Calculated properties

Mn<sub>3</sub>Sn, (0001)-cut slab, ~8 Å thick, outermost Mn replaced by Ni | PBE+D2 | work function φ 4.58 eV
Zn<sub>2</sub>PBr (space group P3m1, #156) | SevenNet-l3i5+D3(BJ) (machine-learned potential) | lowest Γ-point phonon frequency excluding acoustic modes (imaginary reported as negative) 57.00 cm⁻¹